Formula, Symmetry, System, Functional, Remark, Result
TiSi₂, No. 70, "free-standing 0.62 nm thick (010) film, a < b < c setting, 9 atomic planes, top and bottom Si-terminated and cleaved 0.72 Å above the next Ti plane, at 300 K, [100] transport direction, site-projected in atomic spheres", r²SCAN, -, "share of the ballistic conductance (layer 1 from the top, Si) 4.0 %; share of the ballistic conductance (layer 2 from the top, Ti) 29.7 %; share of the ballistic conductance (layer 3 from the top, Si) 3.4 %; share of the ballistic conductance (layer 4 from the top, Si) 2.7 %; share of the ballistic conductance (layer 5 from the top, Ti) 20.3 %; share of the ballistic conductance (layer 6 from the top, Si) 2.8 %"
Nb, No. 229, "free-standing 1.34 nm diameter [110] nanowire, 36 atoms/cell, 300 K, I ∥ wire axis, site-projected within atomic spheres", r²SCAN, "magnetic here, unlike the bulk, perhaps spuriously; functionals differ widely on its moments; the k-mesh may miscount a channel", share of the ballistic conductance (on the undercoordinated atoms) 68.0 %
CoSi, No. 198, "free-standing 0.98 nm diameter [111] nanowire, 54 atoms per unit cell, composition Co₂₇Si₂₇, T = 300 K, transport along the wire axis, projected onto atomic spheres", r²SCAN, "partly reconstructed from the ideal cut; magnetic here, unlike the bulk, perhaps spuriously; the k-mesh may miscount a channel", share of the ballistic conductance (on the undercoordinated atoms) 77.0 %
CoSi₂, No. 225, "free-standing 0.75 nm thick (110) film, 4-atomic-layer slab, ordered O adsorption on the top side at 5 × 10¹⁴ atoms/cm², conduction along [1-10] at 300 K, site-projected within atomic spheres", r²SCAN, -, "share of the ballistic conductance (on the adsorbed O) 2.2 %; share of the ballistic conductance (layer 1 from the top, Co/Si) 28.4 %; share of the ballistic conductance (layer 2 from the top, Co/Si) 24.1 %; share of the ballistic conductance (layer 3 from the top, Co/Si) 18.9 %; share of the ballistic conductance (layer 4 from the top, Co/Si) 26.4 %"
Co, No. 225, "free-standing 0.69 nm thick (100) film, 4 atomic layers thick, [011] transport at 300 K, states projected onto atom-centered spheres", GGA-PBEsol, a lower magnetic state may have been missed, share of the ballistic conductance (layer 1 from the top) 26.2 %; share of the ballistic conductance (layer 2 from the top) 23.8 %
Rh, Fm-3m, "free-standing 0.8 nm diameter [111] nanowire, 24 atoms per repeat, 300 K, current along the wire, by projection on atomic spheres", r²SCAN, "magnetic here, unlike the bulk, perhaps spuriously; very sensitive to the Fermi level", share of the ballistic conductance (on the undercoordinated atoms) 90.0 %
NiAl, No. 221, "free-standing 1.21 nm thick (110) film, 6-atomic-layer slab, ordered F adsorption on the top side at 8.6 × 10¹⁴ atoms/cm², conduction along [001] at 300 K, site-projected within atomic spheres", r²SCAN, -, "share of the ballistic conductance (layer 6 from the top, Al/Ni) 19.6 %"
W, No. 229, "free-standing 1.28 nm diameter [110] nanowire, 36 atoms/cell, 300 K, I ∥ wire axis, site-projected within atomic spheres", r²SCAN, "magnetic here, unlike the bulk, perhaps spuriously; the k-mesh may miscount a channel", share of the ballistic conductance (on the undercoordinated atoms) 82.0 %
CoAl, No. 221, "free-standing 0.64 nm diameter [111] nanowire, 14 atoms per unit cell, composition Al₇Co₇, T = 300 K, transport along the wire axis, projected onto atomic spheres", GGA-PBEsol, a lower magnetic state may have been missed, share of the ballistic conductance (on the undercoordinated atoms) 93.0 %
Cu, Fm-3m, "free-standing 0.85 nm diameter [111] nanowire, 31 atoms per repeat, 300 K, current along the wire, by projection on atomic spheres", r²SCAN, -, share of the ballistic conductance (on the undercoordinated atoms) 75.0 %
RuAl, No. 221, "free-standing 1.04 nm thick (100) film, thickness 7 atomic layers, two Al-terminated surfaces, plus an ordered top-side O adlayer, areal density 5.6 at./nm², T = 300 K, I ∥ [010], resolved by atomic-sphere weights", r²SCAN, -, "share of the ballistic conductance (on the adsorbed O) 1.5 %; share of the ballistic conductance (layer 1 from the top, Al) 1.3 %; share of the ballistic conductance (layer 2 from the top, Ru) 35.0 %; share of the ballistic conductance (layer 3 from the top, Al) 1.3 %; share of the ballistic conductance (layer 4 from the top, Ru) 43.4 %; share of the ballistic conductance (layer 5 from the top, Al) 0.9 %"
MoP, No. 187, "free-standing 1.12 nm thick (10-10) film, 8 atomic planes, asymmetric terminations, P-terminated upper surface with an ordered array of 9.7 N adatoms per nm², 300 K, current parallel to [0001], site-projected within atomic spheres", r²SCAN, the adsorbed layer is unstable against desorbing as molecules, "share of the ballistic conductance (layer 6 from the top, Mo) 11.9 %; share of the ballistic conductance (layer 7 from the top, P) 1.4 %; share of the ballistic conductance (layer 8 from the top, Mo) 26.9 %"